Computed values

* Mn2RuAuSb2 in P-4m2: mBEEF formation energy -0.28 eV atom⁻¹
* ScPt5As in P4/mmm: r2SCAN bulk modulus 208 GPa
* PbBrCl in Cmmm: PET-MAD-S 1.6 (machine-learned potential) mean atomic volume 36.1 Å^3/atom
* Y5S7 in C2/m: HSE06 near-Fermi-level density of states (DOS, window half-width ≈ 0.4 eV) 0.127 states/eV per atom
* ordered RbMg0.5Cd0.5F3 in Fm-3m: SevenNet-l3i5+D3(BJ) (machine-learned potential) bulk modulus 65 GPa
* PbZrO3 in Amm2, strained +3% in shear between [100] and [010]: GW (G₀W₀@HSE06) theoretical band-gap energy 3.99 eV
* Nb6MnAl in Pm-3: HISS frequency of the lowest Γ-point optical mode (negative values denote imaginary frequencies) 97.43 cm^-1
* Ga3Se2S in P3m1, +0.75% biaxial strain parallel to (0001): TASK (remark: doubtful: the cell may not be fully relaxed) harmonic mean of the directional hole effective masses 0.499 m₀
* Ni4SnSb in P4mm: r2SCAN mean atomic volume 14.2 Å^3/atom
* Al6N2P3As in P3m1, +2% biaxial strain in (0001), no Poisson relaxation: r2SCAN energy relative to the unstrained structure 9.631 meV/atom, average of the two in-plane principal stresses (tension taken as positive) 4.372 GPa
* La2OSeF2 in R-3m, external pressure of 8 GPa: r2SCAN (V − V0)/V0 -6.746 %
* ordered GaP0.5As0.5 in P-3m1, constrained to the Al2PAs lattice: r2SCAN mean nearest-neighbour distance 2.539 Å, average first-shell bond length around the Ga site 2.619 Å
* Zr2VS2Se4 in P3m1: rVV10 mean atomic volume 23.4 Å^3/atom
* TlGaF6 in R-3, on the lattice of InGaF6: evGW@r2SCAN theoretical Eg (direct) 7.479 eV
* Pb7SnS6Se2 in C2/m, -1.5% biaxial strain parallel to (100): PBEsol mean atomic volume 25.7 Å^3/atom
* CdGa4Se7 in C2/c: r2SCAN lattice parameter along the a axis 16.57 Å, b 11.27 Å, lattice constant c 6.972 Å, mass per unit volume 4.919 g cm⁻³, mean nearest-neighbour distance 2.419 Å, cell angle beta (conventional cell) 101.7 °
* Ag2HgSiS3Se in Cm: MACE-MPA-0 (machine-learned potential) Voigt–Reuss–Hill shear modulus 14.27 GPa, Young's modulus (Voigt–Reuss–Hill average) 38.90 GPa, Poisson's ratio (Voigt–Reuss–Hill average) 0.363, longitudinal wave speed cL in a polycrystal 3.518 km s⁻¹, vt (polycrystal) 1.633 km s⁻¹, Debye temperature (elastic) 189.8 K
* Ta2Re4W in C2/m: vdW-DF2 near-Fermi-level density of states (DOS, window half-width ≈ 0.2 eV) 0.757 states/eV per atom
* PtNi2CuTi4 in P4mm: PBEsol near-Fermi-level density of states (DOS, window half-width ≈ 0.2 eV) 1.296 states/eV per atom
* Ca2Ti2O5 in P4/mmm: r2SCAN formation energy -3.15 eV atom⁻¹
* Ag2ZnBr2I2 in P1: GFN1-xTB (tight binding) mean atomic volume 33.8 Å^3/atom
* WCoNi6 in P4/mmm: PBEsol net spin moment 0.34 μ_B/atom
* wolframite-type InVO4, +2.4% biaxial strain in (001), no Poisson relaxation: HLE17 (remark: doubtful) me* 2.40 m₀
* In6AsSb5 in Pmm2, on the lattice of Ga6AsSb5: M08-SO theoretical band-gap energy 2.46 eV